DFT results

| Compound | Symmetry | Case | Functional | Remark | Result | measured |
|---|---|---|---|---|---|---|
| ordered Hf₀.₂₅Ti₀.₇₅ | P6₃/mmc, #194 | (0001) surface plane, 7.0 Å thick layer | PBEsol | - | density of states within about 0.2 eV of the Fermi level 1.903 states/eV per atom | - |
| Be2PI | R3m | sheet, 1 layer | r²SCAN+D3(BJ)-ATM | doubtful | electron affinity 3.38 eV | - |
| SnMgO₃ | C2/m, #12 | (001) surface plane, 6.0 Å thick layer | PBEsol | - | calculated band gap 2.14 eV | SnMgO3 (phase not stated): optical gap 3.38 eV (film, direct allowed, spray-deposited from 1:1 Mg:Sn solution, annealed at 500 C, Tauc plot) |
| ZrVB4 | Immm | - | PBEsol | - | mean distance from V to its 12 nearest neighbours 2.414 Å | - |
| NiRuSi₄ | Cmmm, #65 | point defect Pt_Ru, in-plane biaxial strain of +3%, (110) orientation (pseudocubic {100}), 1-in-4 substitution | PBE | - | density of states within about 0.4 eV of the Fermi level 0.285 states/eV per atom | - |
| ordered Mg₀.₇₅Cd₀.₂₅ | - | film, in (0001) orientation,, approximately 10 Å thick | WC | - | density of states within about 0.2 eV of the Fermi level 0.493 states/eV per atom | - |
| ordered Ge₀.₅Si₀.₅O₂ | C222₁, #20 | - | SevenNet-l3i5 (machine-learned potential) | - | volume 15.4 Å³/atom | - |
| Sn | P6₃/mmc, #194 | neutral point defect v_Sn (site 1 of 2), supercell size: 32 atoms | PBEsol | - | density of states within about 0.4 eV of the Fermi level 0.321 states/eV per atom | - |
| Ga₂CS | R3m, #160 | - | HSE06@PBE | - | calculated smallest direct gap 1.841 eV | - |
| hexagonal MoP | - | (112̄0) surface plane, 9.7 Å thick layer | PBEsol | - | work function 4.63 eV | - |
| HgCd₂Te₃ | I4̄m2, #119 | (100) surface plane, 7.1 Å thick layer | PBE | - | mean distance to the nearest neighbour 2.823 Å; distance between the film's outermost nuclei 5.113 Å; shortest distance between two atoms 2.809 Å | - |
| ScBiSb2Te6 | Cm | sheet, 2 layers | HSE06 | - | calculated smallest direct gap 0.832 eV | - |
| ordered Zr₀.₅Ti₀.₅Si₂ | Pmmn, #59 | (010) surface plane, 3.6 Å thick layer | PBE+rVV10L | doubtful: it includes the strain energy of another functional's geometry | surface energy 1.76 J/m2 | - |
| NbSiC₂ | R3m, #160 | neutral point defect v_Si, supercell size: 28 atoms | revPBE | - | density of states within about 0.4 eV of the Fermi level 0.291 states/eV per atom | - |
| β-MgCl2 | P-3m1 | sheet, 2 layers | rev-vdW-DF2 | - | mean distance to the nearest neighbour 2.507 Å; height between the outermost atoms 8.597 Å; mean spacing of the layers 5.844 Å | - |
| NiRu | R3̄m, #166 | (101̄0) surface plane, 5.2 Å thick layer | PBE | doubtful: it includes the strain energy of another functional's geometry | surface energy 2.49 J/m2 | - |
| BiBa₃Na₃P₂ | P6̄, #174 | - | SevenNet-l3i5 (machine-learned potential) | - | transverse speed of sound in a polycrystal 1.921 km/s; elastic Debye temperature 200.2 K | - |
| Cr2VTe4 | C2/m | (001) surface, 6.1 Å film | PBE | - | surface energy 0.67 J/m2 | - |
| ordered Mg₀.₅Zn₀.₅O | R3̄m, #166 | neutral point defect Hᵢ, vs. pure elements, 28 atoms/cell | MACE-MPA-0 (machine-learned potential) | - | formation energy 1.61 eV | - |
| ordered GaTe₀.₂₅Se₀.₅S₀.₂₅ | P3m1, #156 | - | PBE+D3(BJ) | - | lattice constant a 3.819 Å; lattice constant c 15.86 Å | - |
| InAu | - | film, in (110) orientation,, approx. thickness 8 Å, Ni instead of the outermost Au | PBEsol | doubtful | density of states within about 0.2 eV of the Fermi level 0.614 states/eV per atom | - |
| PdHfSi | Pnma, #62 | (001) surface plane, 7.6 Å thick layer | PET-MAD-S 1.6 (machine-learned potential) | - | surface energy 2.54 J/m2 | - |
| TaMo5 | Cmmm | (010) surface, 6.7 Å film | PW91 | doubtful | density of states within about 0.2 eV of the Fermi level 1.094 states/eV per atom | - |
| ZnSr₂N₂ | I4/mmm, #139 | - | PW91 | doubtful | hole mass (harmonic mean over directions) 0.794 m_e | - |